Simulation summary

Task: estimate the dielectric-dependent r²SCAN hybrid on r²SCAN geometries result for interstitial Li at the Si-core 90° Lomer dislocation in cubic carborundum (F4̄3m) (Burgers vector 1/2⟨110⟩, line along ⟨110⟩, glide plane (001), core structure: 5/7 ring, one defect per 12.3 Å of line) (remark: the same calculation in r2SCAN missed its lab check in Si; the crystal between the cell's cores is strongly sheared).
Answer: segregation energy to the dislocation for charge state +1, sign chosen so that positive means attraction 1.65 eV